Simulation summary

| crystal | space group | case | theory | volume in RPBE [Å³ per atom] | formation energy in RPBE [eV per atom] |
|---|---|---|---|---|---|
| InLa4S3 | Pm-3m | compare: mixture | RPBE | 28.89 | -1.582 |
| Zn3AgMg6 | P6_3mc | compare: mixture | RPBE | 20.65 | -0.085 |